DFT results

formula & symmetry & method & result \\
\hline
CdMnO3 & R-3 & r2SCAN+rVV10 & computed E$_g$ (direct) 2.25 eV \\
hexagonal Li$_3$BF$_2$ & P$\bar{6}$m2 & r2SCAN+rVV10 & volumetric mass density 2.07 g/cc; energy above the convex hull of competing phases 153 meV atom⁻¹; cohesive energy of the solid 4.21 eV atom⁻¹ \\